Calculated properties

[r²SCAN+rVV10] Hf0.5Zr0.5O2, tetragonal, S.G. P42/nmc, 12.5% of cation sites occupied by Ti, clamped to the polar phase's (111) plane at -2% biaxial strain, in its own lowest orientation, one quasi-random Hf14Zr14Ti4O64 cell (remark: the tetragonal cell is distorted, and is tetragonal only on average): crystal density = 7.849 g/cm^3, ω_eff of the polar phonons = 221 cm-1
[PBEsol] Al3Sc [Pm-3m], randomly placed Ir atoms on Al sites, 2.9 per 100 lattice sites, or 4% of the Al sites: crystal density = 3.58 g/cm^3, volumetric strain with respect to the ideal crystal with an equal number of sites (error bar of at least 0.5 percentage points) = -0.9 %
[PBEsol] Ta [Im-3m, no. 229], randomly distributed substitutional Ti on Ta sites, 6.0 per 100 lattice sites: crystal density = 16.4 g/cm^3, volumetric strain with respect to the ideal crystal with an equal number of sites (error bar of at least 0.5 percentage points) = -0.4 %
[rev-vdW-DF2] solid Re(C5H4NO)(CO)4 (C5H4NO has SMILES [O-]C=C1C=CC=N1), molecular crystal, space group P21/c, 4 formula units per primitive cell: ρ_calc = 2.558 g/cm^3, lattice repeat distance along the unique axis = 10.639 Å, frequency of the lowest optical mode at the Γ point = 21 cm-1
[rev-vdW-DF2] solid Al(C14H23N2O2)(Me)2 (C14H23N2O2 has SMILES CC(C1=NC(C(C)C)CO1)=C1[N-]C(C(C)C)CO1), molecular crystal, space group P212121, 8 formula units per primitive cell: ρ_calc = 1.146 g/cm^3, lattice constant along the shortest cell axis = 12.407 Å, intermediate lattice parameter = 16.689 Å, largest lattice constant = 17.261 Å
[rev-vdW-DF2] solid Cr(C15H22)(CO)3 (C15H22 has SMILES Cc1ccc2c(c1)C(C)(C)CCCC2C), molecular crystal, space group P212121, 4 formula units per primitive cell: ρ_calc = 1.393 g/cm^3, lattice constant along the shortest cell axis = 9.167 Å, intermediate lattice parameter = 10.080 Å, largest lattice constant = 17.460 Å
[r²SCAN+rVV10] tetragonal P42/nmc HfO2 with Ca and W substituting 3.12% and 3.12% of the cations, respectively, stress-free, one quasi-random Hf30CaWO64 cell (remark: the tetragonal cell is distorted, and is tetragonal only on average): crystal density = 10.331 g/cm^3, ω_eff of the polar phonons = 175 cm-1
[PBEsol] CoSi2 [Fm-3m, no. 225], randomly distributed substitutional Zn on Co sites, 2.9 per 100 lattice sites, or 9% of the Co sites: crystal density = 5.04 g/cm^3, volumetric strain with respect to the ideal crystal with an equal number of sites (error bar of at least 0.5 percentage points) = 1.6 %